Calculated properties

compound & symmetry & method & volume [Å³/atom] \\
\hline
BaSr2CaSnSeS4 & P1 & r2SCAN+rVV10 & 27.9 \\
monoclinic Ti$_3$ZrN$_3$ & Cm & PBEsol & 11.4 \\